Simulation summary

We ran DFT (r2SCAN) on SmCu2O4 (C2/c) and found that its electron density of states mass is 1.6 m_e, its effective density of conduction states at 300 K is 5.2e+19 per cm³, its distance to the next conduction band of its spin is 0.46 eV, its hole mass is 5.8 m_e, its hole density of states mass is 8.5 m_e and its effective density of valence states at 300 K is 6.2e+20 per cm³.

When BaIn2P2 (R-3m) is calculated with r2SCAN+rVV10, the electron density of states mass is 0.20 m_e, the effective density of conduction states at 300 K is 2.2e+18 per cm³, the distance to the next conduction band is 0.58 eV, the hole mass is 0.16 m_e, the hole density of states mass is 0.23 m_e and the effective density of valence states at 300 K is 2.7e+18 per cm³.

When CaCuF4 (I4/mcm) is calculated with DFT (r2SCAN), the electron density of states mass is 38 m_e, the effective density of conduction states at 300 K is 5.9e+21 per cm³, the distance to the next conduction band of its spin is 0.00 eV, the hole mass is 33 m_e, the hole density of states mass is 16 m_e and the effective density of valence states at 300 K is 1.7e+21 per cm³.

When Ca2SnSe3 (P-3m1) is calculated with r2SCAN+rVV10, the electron density of states mass is 0.32 m_e, the effective density of conduction states at 300 K is 4.6e+18 per cm³, the distance to the next conduction band is 0.98 eV, the hole mass is 0.45 m_e, the hole density of states mass is 0.45 m_e and the effective density of valence states at 300 K is 7.5e+18 per cm³.